Calculated properties

With transition-state theory on r2SCAN+rVV10, we obtain for MoF6 adsorbed on a full inhibitor layer of 3-hexyne (bound by hexyne → C6H9* + ½ H2; 3.4 per nm²), less one molecule per cell, on pristine W(110) (1.48 nm² cell, gas at 10 Pa) (remark: not checked against measurements; with estimated vibrations) a base-10 logarithm of the equilibrium fractional coverage of the intact adsorbate at 400 °C, without reactions of 0.0.

With transition-state theory on r2SCAN+rVV10, we obtain for tricarbonyl(trimethylenemethane)ruthenium adsorbed on a full inhibitor layer of pyridine (bound by pyridine → C5H4N* + ½ H2; 4.5 per nm²), less one molecule per cell, on clean TiN (100) facet (1.78 nm² cell, gas at 10 Pa) (remark: not checked against measurements; with estimated vibrations) a base-10 logarithm of the equilibrium fractional coverage of the intact adsorbate at 250 °C, without reactions of -9.9.

With transition-state theory on HSE06-D3(BJ)//r2SCAN+rVV10, we obtain for H2 adsorbed on amorphous Al2O3 with 7.2 OH per nm², carrying the product of O-H* + RuO4 → O-RuO3(OH)* (1.11 nm² cell, gas at 10 Pa) (remark: not checked against measurements; its electronic state is in doubt; one patch of a glass that a learned potential made; the slab has a lower form) a base-10 logarithm of the equilibrium fractional coverage of the intact adsorbate at 250 °C, without reactions of -7.4.

With transition-state theory on optB88-vdW//r2SCAN+rVV10, we obtain for methylsilane adsorbed on OH-terminated amorphous HfO2 (6.7 OH nm⁻²) (1.19 nm² cell, gas at 10 Pa) (remark: not checked against measurements; one patch of a glass that a learned potential made) a base-10 logarithm of the equilibrium fractional coverage of the intact adsorbate at 250 °C, without reactions of -6.0.

With transition-state theory on HSE06-D3(BJ)//r2SCAN+rVV10, we obtain for MoO2Cl2 adsorbed on a full inhibitor layer of pivalic acid (bound by tBuCOOH + NH2* → C5H9O2* + NH3; 3.4 per nm²) on amorphous Si3N4 surface with 4.3 NH2 nm⁻² and 4.3 NH nm⁻² (1.16 nm² cell, gas at 10 Pa) (remark: not checked against measurements; one patch of a glass that a learned potential made; the slab has a lower form; with estimated vibrations) a base-10 logarithm of the equilibrium fractional coverage of the intact adsorbate at 400 °C, without reactions of -10.4.

With transition-state theory on r2SCAN+rVV10, we obtain for RuO4 adsorbed on a full inhibitor layer of pyridine (bound by pyridine → C5H4N* + ½ H2; 4.7 per nm²), less one molecule per cell, on pristine Cu(111) (1.48 nm² cell, gas at 10 Pa) (remark: not checked against measurements; with estimated vibrations) a base-10 logarithm of the equilibrium fractional coverage of the intact adsorbate at 250 °C, without reactions of 0.0.

With transition-state theory on HSE06-D3(BJ)//r2SCAN+rVV10, we obtain for BCl3 adsorbed on OH-terminated amorphous SiO2 (4.1 OH nm⁻²) (1.45 nm² cell, gas at 10 Pa) (remark: not checked against measurements; one patch of a glass that a learned potential made; the slab has a lower form) a base-10 logarithm of the equilibrium fractional coverage of the intact adsorbate at 250 °C, without reactions of -5.1.

With transition-state theory on optB88-vdW//r2SCAN+rVV10, we obtain for HfCl4 adsorbed on a full inhibitor layer of acetic acid (bound by AcOH → C2H3O* + O* + ½ H2; 3.9 per nm²), less one molecule per cell, on pristine Mo(110) (1.54 nm² cell, gas at 10 Pa) (remark: not checked against measurements; with estimated vibrations) a base-10 logarithm of the equilibrium fractional coverage of the intact adsorbate at 250 °C, without reactions of 0.0.

Calculations on (tert-butyl)phosphine adsorbed on Si(110), with one H on each top Si atom (1.25 nm² cell, gas at 10 Pa) with transition-state theory on r2SCAN+rVV10 (remark: not checked against measurements) yield a base-10 logarithm of the equilibrium fractional coverage of the intact adsorbate at 250 °C, without reactions of -9.7.

Calculations on dichlorobis(cyclopentadienyl)hafnium adsorbed on a full inhibitor layer of acetylacetone (enol) (bound by Hacac → C5H7O2* + ½ H2; 2.5 per nm²) on pristine Ru(0001) (1.57 nm² cell, gas at 10 Pa) with transition-state theory on r2SCAN+rVV10 (remark: not checked against measurements; with estimated vibrations) yield a base-10 logarithm of the equilibrium fractional coverage of the intact adsorbate at 250 °C, without reactions of -5.4.

Calculations on tetrakis(dimethylamido)hafnium adsorbed on a full inhibitor layer of butylphosphonic acid (bound by BuPO3H2 → PC4H10O3* + H*; 3.8 per nm²), less one molecule per cell, on clean (001) surface of C54-TiSi2 (1.57 nm² cell, gas at 10 Pa) with transition-state theory on optB88-vdW//r2SCAN+rVV10 (remark: not checked against measurements; the slab has a lower form; with estimated vibrations) yield a base-10 logarithm of the equilibrium fractional coverage of the intact adsorbate at 250 °C, without reactions of -5.1.